Computed values

We ran transition-state theory on HSE06-D3(BJ)//r2SCAN+rVV10 on the reaction O-H* + O-SbCl2* → (O)2SbCl* + HCl (later ligand exchange; following O-H* + SbCl3 → O-SbCl2* + HCl; the grafted Sb is bonded to one O of the surface) on amorphous SiO₂ with 4.1 OH/nm² (surface cell area 1.45 nm²) (remark: r2SCAN+rVV10 missed its lab check on barriers; one patch of a glass that a learned potential made; this method's largest rise lies between other states) and found that its log10 of the rate constant of crossing the barrier in s⁻¹ (100 °C) is 0.0, its log10 of the rate constant of crossing the barrier in s⁻¹ (200 °C) is 2.6, its log10 of the rate constant of crossing the barrier in s⁻¹ (300 °C) is 4.2 and its log10 of the rate constant of crossing the barrier in s⁻¹ (400 °C) is 5.4.